First-principles data

According to DFT (r2SCAN), cubic Bi12AlO20 (space group I23) has a crystallographic density Dx of 9.19 g/cm3, an E_compound − E_competing phases of 31 meV/atom, an atomization energy per atom of 4.06 eV/atom and a density of states at the Fermi level of 0.38 per eV per atom.
At the r2SCAN+rVV10 level, orthorhombic Ag2SnTe2Se (space group Cmc21) shows a crystallographic density Dx of 5.97 g/cm3, an E_compound − E_competing phases of 58 meV/atom and an atomization energy per atom of 3.07 eV/atom.
At the DFT (r2SCAN) level, orthorhombic Ho2HgPb3 (space group Amm2) shows a crystallographic density Dx of 11.78 g/cm3, an E_compound − E_competing phases of 38 meV/atom and a density of states at the Fermi level of 0.55 per eV per atom.
According to DFT (r2SCAN), rhombohedral Mn2FeTaO6 (space group R3) has a crystallographic density Dx of 6.61 g/cm3, an E_compound − E_competing phases of 4 meV/atom and an atomization energy per atom of 5.93 eV/atom.
At the DFT (r2SCAN) level, rhombohedral ZnAl10O16 (space group R3m) shows a crystallographic density Dx of 3.93 g/cm3, an E_compound − E_competing phases of 29 meV/atom and an atomization energy per atom of 6.24 eV/atom.
At the r2SCAN+rVV10 level, monoclinic strontium tellurate (SrTeO4) (space group P21/c) shows a crystallographic density Dx of 5.14 g/cm3, an E_compound − E_competing phases of -91 meV/atom and an atomization energy per atom of 4.66 eV/atom.
According to r2SCAN+U, monoclinic Sc3GaTi2O10 (space group P21) has a crystallographic density Dx of 4.41 g/cm3 and an E_compound − E_competing phases of 45 meV/atom.
At the r2SCAN+U level, CuTi2O2(PO4)2 (space group P21/c) shows a crystallographic density Dx of 3.73 g/cm3 and an E_compound − E_competing phases of -6 meV/atom. As measured, it has a density of 3.729 g/cm³ (α, powder, calculated from X-ray cell, X-ray diffraction).